First-principles data

## SnZrHf$_2$ (Cmcm)
r2SCAN meta-GGA results
5p orbital population per Sn atom (occupied states): 3.1
band center ε_5p − E$_F$ of occupied Sn states: -2.54 eV

## YPbH (P-6m2)
r2SCAN meta-GGA results
ρλ product along the least favorable axis: 75.9 ×10⁻¹⁶ Ω m²